Q: What does r²SCAN on r²SCAN+rVV10 geometries give for one H2O molecule in hydrogenated amorphous silicon nitride (a-SiN:H, 20 at.% H, Si<sub>44</sub>N<sub>62</sub>H<sub>26</sub> supercell) (deepest energy well in a single cell, centered 2.13 Å from the closest atom of the undisturbed matrix, with a closest contact of 1.90 Å between H and N) (remark: not checked against measurements; the glass is a bond-switching model; for the intact gas, which may also react with the glass)?
A: The solution energy (relative to the free gas, negative if bound) is -0.69 eV.

Q: What does r²SCAN give for amorphous La<sub>2</sub>Si<sub>2</sub>O<sub>7</sub> with one added Al atom (defect charge +1, E<sub>F</sub> at mid-gap, mean over cells (lowest-energy site in each)) (remark: not checked against measurements; a learned potential made the glass)?
A: The E<sub>sol</sub> (ref. bulk Al) is -0.72 eV and the E<sub>sol</sub> (ref. free Al atom) is -4.30 eV.

Task: estimate the PBEsol on rescaled r²SCAN geometries result for B trapped at a vacancy in cubic copper (#225) (12-fold Cu-coordinated B, including the cost of creating the vacancy, α-rhombohedral B reference state) (remark: not checked against measurements).
Answer: dissolution energy neglecting zero-point vibrations 1.76 eV

Q: What does PBEsol on r²SCAN geometries give for amorphous Ta<sub>36</sub>Si<sub>14</sub>N<sub>50</sub> with one added Cu atom (geometry-optimized from the largest cavities, site average) (remark: not checked against measurements; a learned potential made the glass; the glass settled further at some sites)?
A: The E<sub>sol</sub> (ref. bulk Cu) is 0.50 eV.

Q: What does PBEsol on r²SCAN geometries give for tantalum-site tungsten in tetragonal Ta<sub>4</sub>N<sub>3</sub> (#139) (ordered alloy, lowest-energy inequivalent site, rich limits from the pure elements or spontaneous vacancy formation, competing phases ignored) (remark: not checked against measurements)?
A: The heat of solution of bulk tungsten at the Ta-rich limit is 1.12 eV and the heat of solution of bulk tungsten at the N-rich limit is 0.11 eV.

Task: estimate the rev-vdW-DF2 on r²SCAN+rVV10 geometries result for one H2O molecule in non-crystalline Sc<sub>2</sub>O<sub>3</sub> (deepest energy well in a single cell, centered 1.58 Å from the closest atom of the undisturbed matrix, with a closest contact of 1.40 Å between H and O) (remark: not checked against measurements; a learned potential made the glass; bonds of the glass change; for the intact gas, which may also react with the glass).
Answer: solution energy (relative to the free gas, negative if bound) -0.32 eV

Task: estimate the r²SCAN+rVV10 on rescaled r²SCAN geometries result for C trapped at a vacancy of Ni in trigonal Al<sub>3</sub>Ni<sub>2</sub> (#164) (4 Al around C, vacancy creation plus C insertion, diamond and elemental Ni reservoirs) (remark: not checked against measurements).
Answer: dissolution energy neglecting zero-point vibrations 3.93 eV

Task: estimate the HSE06 on r²SCAN geometries result for amorphous Al<sub>2</sub>SiO<sub>5</sub> with one added Zn atom (defect charge +1, E<sub>F</sub> at mid-gap, mean over cells (lowest-energy site in each)) (remark: not checked against measurements; a learned potential made the glass).
Answer: E<sub>sol</sub> (ref. free Zn atom) 0.12 eV

Q: What does HSE06 on r²SCAN geometries give for an extra Ga atom in amorphous Si2N2O (charge +3, Fermi level at mid-gap, mean over cells' lowest sites) (remark: not checked against measurements; a learned potential made the glass; the guest binds to a flaw of the glass in some cells)?
A: The E<sub>sol</sub> (ref. free Ga atom) is 1.89 eV.

Task: estimate the PBEsol on rescaled r²SCAN geometries result for Cl trapped at a vacancy of N in TiN (Fm-3m) (Cl next to 6 Ti and 12 N, including the vacancy's formation, Cl taken from Cl2 gas, removed N referred to the pure element) (remark: not checked against measurements).
Answer: dissolution energy neglecting zero-point vibrations 4.31 eV and E<sub>sol</sub> incl. r2SCAN ZPE 4.35 eV

Q: What does optB86b-vdW on r²SCAN geometries give for W on Ta's site in Ta2N (P-31m) (rich limits set by the pure elements or spontaneous vacancies, ignoring other compounds) (remark: not checked against measurements)?
A: The heat of solution of bulk tungsten at the Ta-rich limit is 1.27 eV and the heat of solution of bulk tungsten at the N-rich limit is -0.28 eV.

Task: estimate the PBEsol on rescaled r²SCAN geometries result for O trapped at a vacancy in Pt (Fm-3m) (O next to 3 Pt, including the vacancy's formation, O taken from O2 gas) (remark: not checked against measurements; run without spin, though r2SCAN would give the crystal moments).
Answer: dissolution energy neglecting zero-point vibrations 1.32 eV and E<sub>sol</sub> incl. r2SCAN ZPE 1.36 eV

Task: estimate the r²SCAN result for amorphous Pd<sub>78</sub>Cu<sub>6</sub>Si<sub>16</sub> with one added Pb atom (geometry-optimized from the largest cavities, site average) (remark: not checked against measurements; a learned potential made the glass).
Answer: E<sub>sol</sub> (ref. bulk Pb) -0.16 eV and saddle-point solution energy of the lowest-barrier hop vs. bulk Pb 1.04 eV

Q: What does PBEsol on r²SCAN geometries give for an extra Cu atom in amorphous Y2O3 (charge +1, Fermi level at mid-gap, mean over cells' lowest sites) (remark: not checked against measurements; a learned potential made the glass; the glass settled further in some cells)?
A: The E<sub>sol</sub> (ref. bulk Cu) is 0.12 eV and the E<sub>sol</sub> (ref. free Cu atom) is -3.95 eV.

Q: What does r²SCAN+rVV10 on r²SCAN geometries give for an extra Mo atom in silicon-rich hydrogenated amorphous silicon nitride (SiN:H) with 13% H (charge +1, Fermi level at mid-gap, mean over cells' lowest sites) (remark: not checked against measurements; the glass is a bond-switching model)?
A: The E<sub>sol</sub> (ref. bulk Mo) is 2.48 eV and the E<sub>sol</sub> (ref. free Mo atom) is -3.51 eV.

Task: estimate the r²SCAN result for F trapped at a vacancy in cubic tungsten (#229) (fluorine uptake from HF with H<sub>2</sub> evolution, at a site bordered by 5 W, counting the cost of creating the vacancy) (remark: not checked against measurements).
Answer: dissolution energy neglecting zero-point vibrations 5.05 eV and ZPE-corrected solution energy 4.98 eV

Task: estimate the PBEsol on r²SCAN geometries result for silicon-site zinc in tetragonal molybdenum disilicide (#139) (element-rich limits at μ<sub>i</sub> = μ<sub>i</sub>(pure element) or where a vacancy formation energy reaches zero, other compounds neglected) (remark: not checked against measurements; may not be converged with the cell's size).
Answer: heat of solution of bulk zinc at the Mo-rich limit 0.18 eV and heat of solution of bulk zinc at the Si-rich limit 1.08 eV

Task: estimate the PBEsol on r²SCAN geometries result for amorphous HfO<sub>2</sub> with one added Rh atom (defect charge +3, E<sub>F</sub> at mid-gap, mean over cells (lowest-energy site in each)) (remark: not checked against measurements; a learned potential made the glass; the glass settled further in some cells).
Answer: E<sub>sol</sub> (ref. bulk Rh) 3.30 eV and E<sub>sol</sub> (ref. free Rh atom) -3.37 eV

Task: estimate the r²SCAN result for tantalum-site nickel in hexagonal tantalum disilicide (#180) (element-rich limits at μ<sub>i</sub> = μ<sub>i</sub>(pure element) or where a vacancy formation energy reaches zero, other compounds neglected) (remark: not checked against measurements).
Answer: heat of solution of bulk nickel at the Ta-rich limit 2.47 eV and heat of solution of bulk nickel at the Si-rich limit 1.09 eV

Task: estimate the r²SCAN result for nitrogen-site ruthenium in trigonal diniobium nitride (#162) (lowest-energy inequivalent site) (remark: not checked against measurements).
Answer: dissolution energy of Ru with bulk Ru and N<sub>2</sub> as reference states 6.95 eV

Q: What does r²SCAN on r²SCAN+rVV10 geometries give for one HCl molecule in amorphous hydrogenated carbon (a-C:H) containing 36 at.% hydrogen (C<sub>96</sub>H<sub>54</sub> model) (min.-energy site, 1 cell, d(center–nearest atom) = 2.72 Å in pristine glass, min. contact d(H···H) = 2.26 Å) (remark: not checked against measurements; the glass is a bond-switching model; for the intact gas, which may also react with the glass)?
A: The solution energy (relative to the free gas, negative if bound) is -0.19 eV.

Q: What does RPBE on r²SCAN geometries give for W on Nb's site in Nb4N3 (I4/mmm) (the lowest of the inequivalent sites, rich limits set by the pure elements or spontaneous vacancies, ignoring other compounds) (remark: not checked against measurements)?
A: The heat of solution of bulk tungsten at the Nb-rich limit is 1.29 eV and the heat of solution of bulk tungsten at the N-rich limit is -0.08 eV.

Q: What does rev-vdW-DF2 on r²SCAN+rVV10 geometries give for one Ne atom in hydrogenated a-SiC containing 42 atom % H (Si<sub>40</sub>C<sub>44</sub>H<sub>60</sub> supercell) (deepest energy well in a single cell, centered 2.93 Å from the closest atom of the undisturbed matrix, with a closest contact of 2.93 Å between Ne and H) (remark: not checked against measurements; the glass is a bond-switching model)?
A: The solution energy (relative to the free gas, negative if bound) is -0.13 eV.

Task: estimate the RPBE on r²SCAN geometries result for aluminum-site copper in cubic nickel monoaluminide (#221) (element-rich limits at μ<sub>i</sub> = μ<sub>i</sub>(pure element) or where a vacancy formation energy reaches zero, other compounds neglected) (remark: not checked against measurements).
Answer: heat of solution of bulk copper at the Ni-rich limit -0.16 eV and heat of solution of bulk copper at the Al-rich limit 0.88 eV